Calculated properties

| Crystal | System | Functional | Remark | Result |
|---|---|---|---|---|
| dissociation step *Mo(C6H6)2 → *Mo(C6H6) + *C6H6 on O/Mo(110) with 11.4 O atoms per nm² already on the surface | slab area 1.75 × 10⁻¹⁴ cm² per cell | RPBE//rev-vdW-DF2 | this method puts whole depositions too far uphill; includes a transfer of charge that depends on the cell, and is probably overstated; the layer rearranges into a higher form than its reference, and a lower one may exist; the layer has a lower arrangement that the search missed | reaction energy relative to isolated adsorbed species, without coadsorbate interactions 1.19 eV |
| hydroxylated monoclinic HfO2(-111), with 2.3 terminal OH, 2.3 bridging OH and 2.3 H2O per nm² | one impact of a neutral 50 eV Ar atom, incident along the normal, aimed at a point 0.1 Å from the highest Hf atom, on a line that passes 1.78 Å from O 1.0 Å below the top and 0.10 Å from Hf 2.1 Å below the top, slab at 0 K | r²SCAN molecular dynamics | not checked against measurements; the pseudopotentials make the closest collision's repulsion too high; one trajectory, not a mean | number of the slab's original bonds that stay broken between surviving atoms after relaxing 0.00; number of new bonds in the slab between the atoms that remain, after relaxing 0.00 |
| pristine (0001) facet of α-phase Al2O3 | C atom (bonded to 3 H and N; C-N 1.45 Å; one of 8 alike) of intact adsorbed Ta(NMe2)5, θ = 0.73 nm⁻² | r²SCAN ΔSCF on r²SCAN+rVV10 geometries | its lab check passed, but had no case like this; partly dissociated, with a bond stretched by over 18%; at best metastable, as a reacted form is lower | C 1s BE (vs. E_vac of the adsorbate-free surface, one-point calibration to experiment) 290.63 eV |
| wurtzite-type AlN with zinc substituted on 16.7% and silicon on 16.7% of the cation sites | ε = -3% (biaxial), (0001) film, Al32Zn8Si8N48 SQS supercell, collective wurtzite-to-wurtzite inversion via the layered-hexagonal geometry | LDA | not checked against measurements | transition-state energy for polarization switching, relative to the initial polar state 682.8 meV per formula unit; ΔE(reversed − initial), same dopant site occupancy 0.6 meV per formula unit; spontaneous polarization Ps (half the switched charge along c) 154.8 μC/cm² |
| Co substituting for Si at the (101) twin boundary in C54 TiSi2 | 1.24 solute atoms per nm², with a the shortest axis and c the longest | LDA + Landauer transport | the same calculation in r2SCAN missed its lab check on pure metals' clean boundaries; what a magnetic solute adds depends strongly on the functional; the functionals differ on the solute's moment; may not be converged; its magnetic state is unsure | solute-induced increase in specific grain boundary resistance 0.114 fΩ m²; specific resistance 1.09 fΩ m²; average probability of electron reflection 41.2 %; Landauer conductance per unit cross-sectional area 0.3774 ×10¹⁵ S/m² |
| Ga-Zn-O in the amorphous phase (Ga:Zn at. ratio 2:1) | O atom (bonded to 3 Ga; 3.06 Å from the defect) at interstitial H (charge -1; as a hydroxyl; nearest metals Ga at 2.5 Å, Zn at 2.5 Å, Zn at 2.5 Å, Zn at 2.6 Å and Ga at 2.7 Å) | HSE06 on r²SCAN geometries | such values missed their lab check; a learned potential made the glass; metals trap two of the electrons; includes a lasting rearrangement of the glass | ¹⁷O quadrupolar coupling constant C_Q 5.65 MHz |
| first intermediate in the aqueous oxidation of the Si-H bond of Si(SiH3)(CH3)(OH)-H (a cluster model of silicon with carbon) by peracetic acid | 3 further explicit waters, etchant at 1 mol/L, multistep oxidation; at this point: adduct | ωB97M-V/SMD//B3LYP-D4 | - | Wiberg bond index of the Si–H bond to the leaving group 0.86; IAO partial charge of the central Si 1.06 e; intrinsic atomic orbital (IAO) charge of the departing hydrogen -0.19 e |
| breakdown of RhH(CO) already adsorbed on rhodium (111) into RhH* and CO* | - | harmonic transition-state theory on r²SCAN+rVV10//rev-vdW-DF2 | the same calculation in rev-vdW-DF2 missed its lab check on barriers; a ligand is bound by another atom than usual; the slab's lower magnetic state isn't used | log₁₀ of the forward rate constant kf (s⁻¹) at 200 °C 9.5; log₁₀ of the forward rate constant kf (s⁻¹) at 300 °C 10.2; log₁₀ of the forward rate constant kf (s⁻¹) at 400 °C 10.6 |
| gaseous Mo(cod)(CO)4 | name: tetracarbonyl(1,5-cyclooctadiene)molybdenum | G0W0@ωB97X-D3(BJ)//ωB97X-D3(BJ) | not checked against measurements | EB of occupied level 7 (numbered from the HOMO, degenerate levels grouped) 13.2 eV; EB of occupied level 8 (numbered from the HOMO, degenerate levels grouped) 13.3 eV; EB of occupied level 9 (numbered from the HOMO, degenerate levels grouped) 13.9 eV; EB of occupied level 10 (numbered from the HOMO, degenerate levels grouped) 14.5 eV; EB of occupied level 11 (numbered from the HOMO, degenerate levels grouped) 14.7 eV; EB of occupied level 12 (numbered from the HOMO, degenerate levels grouped) 14.8 eV |
| ZnSe (F-43m) with Sb on 3.12% of the Se sites (6.9×10²⁰ cm⁻³) | periodic array of neutral dopants, at the undoped r2SCAN lattice, site symmetry -43m, no spin-orbit coupling | TASK on r²SCAN geometries | not checked against measurements; another form is close in energy, and other methods may prefer it; its carriers are neither clearly free nor bound; the valence band edge is ill-defined | theoretical mean position of the majority-spin Sb p level in the band gap with respect to the valence band top 0.14 eV; theoretical majority-spin Sb p in-gap band minimum relative to the VBM -0.06 eV; theoretical top of the majority-spin Sb p level in the gap above the valence band edge 0.31 eV; filling fraction of the majority-spin Sb p impurity level within the gap 100 %; Sb weight of the majority-spin Sb p gap level 34 % |
| [Ni(C6H5N3)2(H2O)4]²⁺ dissolved in water | octahedral, triplet, ligand bound by 2 ring N, protonated at ring N ×2; ligand, in any protonation state: benzotriazole | ωB97M-V/SMD//B3LYP-D4 with no outer waters | - | E(HOMO) -9.280 eV; E_LUMO (possibly a diffuse state) 0.150 eV; solvation energy from a continuum solvent model -723.6 kJ mol⁻¹; μ about the COM 10.46 D |
| an extra F atom in amorphous Ru37Ta37N26 | mean over cells, without zero-point energy | PBEsol on rescaled r²SCAN geometries | not checked against measurements; for H in metallic glasses such barriers are mostly above the measured ones; a learned potential made the glass | overall activation barrier per atom for permeation from F2 in the gas phase -0.28 eV |